{"compound": "In3GaSe4", "space_group": "R3m", "system": "-1.6% uniaxial strain along [11-20]", "method": "r²SCAN+D3(BJ)", "length of lattice vector a [Å]": 3.949, "unit-cell edge length c [Å]": 50.35, "density [g/cc]": 5.405, "mean distance to the closest neighbouring atom [Å]": 2.591, "shortest center-to-vertex distance in the Ga coordination polyhedron [Å]": 2.507, "distance from gallium to the furthest atom in its first coordination sphere [Å]": 2.614}
{"compound": "Zn4SnSiO8", "space_group": "#82", "method": "MACE-MPA-0 (machine-learned potential)", "E_form [eV atom⁻¹]": -1.84}
{"compound": "Sc4HfCu", "space_group": "#123", "system": "on the lattice of Sc4HfAg", "method": "DFT (PBEsol)", "DOS within ~0.2 eV of EF [states/eV per atom]": 1.309, "direction-averaged ωp [eV]": 2.784, "basal-plane Drude plasma energy ħω_p [eV]": 3.108, "Drude plasma frequency for light polarized along c [eV]": 1.983, "⟨ρλ⟩ (orientational average) [10⁻¹⁶ Ω m²]": 14.09, "in-plane ρ0 × λ (⊥ c) [10⁻¹⁶ Ω m²]": 12.33}
{"compound": "ZnGeO3 (zinc metagermanate)", "space_group": "#38", "system": "+2% uniaxial strain along [010]", "method": "DFT (r2SCAN)", "distance from zinc to the furthest atom in its first coordination sphere [Å]": 2.104, "mean lateral strain ε_lat [%]": -0.768}